Calculated properties

copper (Fm-3m), cleavage fracture on a (100) plane decorated with As_Cu substitutional defects, 3.92 As per nm² or 1 per 4 primitive cells of the plane, neutral cell, cut between atomic planes 1.79 Å apart; r2SCAN+rVV10 on r2SCAN geometries (remark: not checked against measurements); change in rigid work of separation per As atom relative to the pure crystal: -1.14 eV; rigid-block cohesive strength estimated at the separation of maximum traction in r2SCAN: 20.4 GPa; relative change in maximum cleavage stress with respect to the pristine crystal, estimated at the separation where the r²SCAN traction peaks: -19.1 %